Computed values

formula & symmetry & functional & birefringence & refractive index & experimental value \\
\hline
Ti$_3$SnO$_8$ & #65 & r²SCANh, of the electrons alone, at long wavelengths & 0.210 & 2.368 & - \\
Gd$_4$Mo$_4$O$_{11}$ & #55 & PBEsol+U, on the structure from r²SCAN+U, of the electrons alone, at long wavelengths & 0.225 & 2.534 & - \\
BaAg2SnS4 & I222 & r²SCANh, of the electrons alone, at long wavelengths & 0.197 & 2.363 & - \\
Bi2O2(TeO3) & Aem2 & r²SCANh, of the electrons alone, at long wavelengths & 0.069 & 2.178 & refractive index = 2.46 (smirnite, at 589 nm, greatest principal value) \\
ZnGeAsP & #24 & HSEsol, of the electrons alone, at long wavelengths & 0.045 & 3.277 & - \\